With r²SCAN, we obtain for TiAl (space group P4/mmm) (L10 structure, in biaxial tension in (100), equal strains in the plane, free along its normal) a biaxial modulus in the linear elastic regime of 192 GPa.